crystal  space group  functional  remark  result
CdGe2Cl6  C2/m  rVV10  doubtful  harmonic average of the effective mass of holes over crystal directions 1.750 m_0
Ga2SSe2  Imm2  PBEsol+D3  -  harmonic average of the effective mass of holes over crystal directions 1.086 m_0
Zn3Se2Te  P3m1  LDA  -  harmonic average of the effective mass of holes over crystal directions 0.161 m_0
Rb2BaThSe4  P2/m  optB86b-vdW  doubtful  harmonic average of the effective mass of holes over crystal directions 0.702 m_0
Cs2K2AgAuSb2  P-1  HLE16  -  harmonic average of the effective mass of holes over crystal directions 3.547 m_0
TlNaTeBr4Cl2  C2  rSCAN  -  harmonic average of the effective mass of holes over crystal directions 1.207 m_0
CsRbIn2Br6  Cm  PBEsol  doubtful  harmonic average of the effective mass of holes over crystal directions 1.522 m_0
strontium nitride fluoride (Sr2NF)  R-3m  GLLB-SC  doubtful  harmonic average of the effective mass of holes over crystal directions 4.222 m_0
MgPb2SnTe3S  Pm  HSE06  -  harmonic average of the effective mass of holes over crystal directions 0.121 m_0
Mo2O2Br7Cl  P1  rVV10  doubtful  harmonic average of the effective mass of holes over crystal directions 1.047 m_0
ZnSiO3  R3c  r2SCAN  -  harmonic average of the effective mass of holes over crystal directions 1.985 m_0; highest Gamma-point phonon wavenumber of the calculated cell 841.8 cm⁻¹
AgBiSF2  Cmcm  r2SCAN  -  harmonic average of the effective mass of holes over crystal directions 1.539 m_0
Al2TeSSe  Cc  r2SCAN  -  harmonic average of the effective mass of holes over crystal directions 0.655 m_0
Ca2CdZn2Te5  I-4m2  MS-PBEl  -  harmonic average of the effective mass of holes over crystal directions 0.500 m_0
Ca4TaSbN6  C2  r2SCAN  -  harmonic average of the effective mass of holes over crystal directions 0.531 m_0; highest Gamma-point phonon wavenumber of the calculated cell 769.0 cm⁻¹; excess enthalpy over a mechanical mixture of C2/c Ca2TaN3 and C2/c Ca2SbN3 31.76 meV atom⁻¹
Zr2TaNbO8F2  P2  PBEsol  doubtful  harmonic average of the effective mass of holes over crystal directions 2.092 m_0